First-principles data

gadolinium vanadium oxide (GdV2O4) [Fddd]
functional: r2SCAN+U+rVV10
volume: 11.4 Å³/atom

Ti-Pd-Sn compound Ti6PdSn [Pm-3]
functional: DFT (r2SCAN)
volume: 16.9 Å³/atom